Simulation summary

According to r2SCAN meta-GGA, the barium osmium boride BaOs2B2 (Fddd, #70) has a volumetric mass density of 11.09 g cm⁻³, a cohesion energy of 6.26 eV per atom and a density of states at the Fermi level of 0.517 per eV per atom.

According to r2SCAN meta-GGA, the manganese titanium nitride MnTi2N3 (P-3m1, #164) has a volumetric mass density of 5.61 g cm⁻³, a cohesion energy of 5.97 eV per atom and a density of states at the Fermi level of 0.37 per eV per atom.

At the r2SCAN meta-GGA level, Ca2NiAu intermetallic (Pmma, #51) shows a volumetric mass density of 5.87 g cm⁻³, an energy relative to competing phases of 79 meV/atom, a cohesion energy of 3.49 eV per atom and a density of states at the Fermi level of 0.65 per eV per atom.

According to r²SCAN+U, the manganese oxide MnO (I-4m2, #119) has a volumetric mass density of 4.46 g cm⁻³ and an energy relative to competing phases of -56 meV/atom. Experimentally, MnO (Fm-3m) has a density of 5.39 g/cm³ (single crystal, 298 K).

According to r²SCAN+U+rVV10, the titanium fluoride TiF4 (P1, #1) has a volumetric mass density of 3.02 g cm⁻³ and an energy relative to competing phases of 51 meV/atom. When TiF4 (Pnma) is measured, the density is 2.8 g/cm³ (298 K).

At the r2SCAN meta-GGA level, W2Re5CN2 (P-6m2, #187) shows a volumetric mass density of 18.55 g cm⁻³, an energy relative to competing phases of 82 meV/atom, a cohesion energy of 7.22 eV per atom and a density of states at the Fermi level of 0.37 per eV per atom.

At the r2SCAN meta-GGA level, the iridium zinc arsenide Ir7Zn4As6 (Im-3m, #229) shows a volumetric mass density of 13.04 g cm⁻³, a cohesion energy of 4.45 eV per atom and a density of states at the Fermi level of 0.444 per eV per atom.

At the r2SCAN meta-GGA level, Rb2GeBr4 (P2_1/m, #11) shows a volumetric mass density of 3.63 g cm⁻³, an energy relative to competing phases of 27 meV/atom and a cohesion energy of 2.93 eV per atom.

At the r2SCAN meta-GGA level, Lu8Sc8Pd8H (C2/m) (no spin) shows a volumetric mass density of 8.50 g cm⁻³, a cohesion energy of 4.75 eV per atom and a density of states at the Fermi level of 0.743 per eV per atom.

At the r²SCAN+rVV10 level, the potassium actinium telluride KAcTe2 (R-3m, #166) shows a volumetric mass density of 5.31 g cm⁻³, an energy relative to competing phases of -107 meV/atom and a cohesion energy of 4.20 eV per atom.

According to r2SCAN meta-GGA, Ti3B27O9N25 (P1, #1) has a volumetric mass density of 2.47 g cm⁻³, an energy relative to competing phases of 37 meV/atom and a cohesion energy of 6.81 eV per atom.

According to r2SCAN meta-GGA, the tantalum niobium gold nitride TaNbAuN (Cmcm, #63) has a volumetric mass density of 14.20 g cm⁻³, an energy relative to competing phases of 83 meV/atom, a cohesion energy of 6.33 eV per atom and a density of states at the Fermi level of 0.38 per eV per atom.

At the r²SCAN+rVV10 level, CdGe3Se4 (R-3m) shows a volumetric mass density of 5.41 g cm⁻³ and a cohesion energy of 3.32 eV per atom.

At the r²SCAN+U level, PrBi8Fe7(BO3)16 (P1) shows a volumetric mass density of 5.88 g cm⁻³ and an energy relative to competing phases of 22 meV/atom.

According to r2SCAN meta-GGA, the gadolinium zirconium vanadium oxide GdZr6VO16 (P1, #1) has a volumetric mass density of 5.91 g cm⁻³ and a cohesion energy of 7.24 eV per atom.

At the r²SCAN+rVV10 level, CsHf4Si6Te2 (Cmmm, #65) shows a volumetric mass density of 7.90 g cm⁻³, an energy relative to competing phases of 42 meV/atom, a cohesion energy of 5.47 eV per atom and a density of states at the Fermi level of 0.24 per eV per atom.